Simulation summary

Task: estimate the LAK result for ordered TaMoGe0.5Si3.5 (No. 99).
Answer: theoretical energy band gap 0.0 eV

Q: What does GFN1-xTB (tight binding) give for Ga$_{5}$InN$_{6}$ (P3m1) (+3% (0001) biaxial strain)?
A: The average volume per atom is 14 Å3/atom.

Task: estimate the r2SCAN result for a sheet of InTe (on the lattice of InSe).
Answer: IP 5.2 eV

Task: estimate the PBE result for SnV$_{2}$Ti (I4/mcm).
Answer: total magnetic moment per atom 0.0 Bohr magnetons per atom